Computed values

Compound & Symmetry & Method & Energy of formation [eV per atom] \\
\hline
Ga5AlSb4As2 & Cm & PET-OMat-S (machine-learned potential) & -0.19 \\
Nb5TaC3N3 & P3m1 & PBEsol & -0.82 \\